Computed values

Within RPBE//r2SCAN+rVV10, the reaction Y-O-H* + Hf(NMe2)4 → Y-O-Hf(NMe2)3* + HNMe2 (next cycle's ligand exchange; following O-H* + YCp3 → O-Y(C5H5)2* + CpH and then O-Y(C5H5)2* + H2O → O-Y(C5H5)(OH)* + CpH and then O-Y(C5H5)(OH)* + H2O → O-Y(OH)2* + CpH; the grafted Y is bonded to three O and one OH of the surface) on α-cristobalite SiO2(101) with single silanols (one OH per surface Si) at 4.9 per nm² (slab model with a 1.63 nm² lateral cell) (remark: not checked against measurements; a surface group had already gained or lost an atom, unlike in the equation; the reference surface relaxed to a lower form; the starting fragment isn't quite the equation's) is found to have an adsorption energy before reaction (negative if bound) of 0.05 eV and a reaction energy (from the separated reactants to the adsorbed products, before desorption) of -0.44 eV.

The reaction GeH4(g) → GeH3* + H* (dissociative adsorption; GeH3 goes to the C atom and H to the Si atom) at the two atoms of one dimer (bare Si and bare C) on clean Si(001)-(2×1) (slab model with a 2.36 nm² lateral cell) was studied in RPBE//r2SCAN+rVV10 (remark: not checked against measurements), where its adsorption energy before reaction (negative if bound) equals 0.04 eV, its reaction energy (from the separated reactants to the product) equals -1.36 eV and its reaction energy (from the separated reactants to the product, at the best site found) equals -1.96 eV.

Within RPBE//r2SCAN+rVV10, the etch step (*Si)GeF3 + HF(g) → *SiH + GeF4(g) (HF breaking the last Ge-Si back bond; once the site has reacted with 2 F2; Ge in place of the reacting Si atom) on Si(100)-(2×1), with one F on each dimer atom (1.18 nm² cell) (remark: not checked against measurements) is found to have an adsorption energy before reaction (negative if bound) of 0.05 eV, a reaction energy (from the separated reactants to the separated products) of -0.73 eV, a reaction energy (from the separated reactants to the adsorbed products, before desorption) of -0.38 eV and a desorption energy of the gaseous product of -0.35 eV.

Within RPBE//r2SCAN+rVV10, the reaction (O)2Zr(NEtMe)2* + H2O → (O)2Zr(NEtMe)(OH)* + HNEtMe (co-reactant's ligand exchange; following O-H* + Zr(NEtMe)4 → O-Zr(NEtMe)3* + HNEtMe and then O-H* + O-Zr(NEtMe)3* → (O)2Zr(NEtMe)2* + HNEtMe; the grafted Zr is bonded to four O of the surface) on hydroxylated monoclinic ZrO2(-111), with 4.5 bridging OH per nm² (1.33 nm² cell) (remark: not checked against measurements; the reference surface relaxed to a lower form) is found to have an adsorption energy before reaction (negative if bound) of -0.59 eV, a reaction energy (from the separated reactants to the separated products) of 0.47 eV, a reaction energy (from the separated reactants to the separated products, at the best site found) of -0.85 eV, a reaction energy (from the separated reactants to the adsorbed products, before desorption) of -0.45 eV and a desorption energy of the gaseous product of 0.92 eV.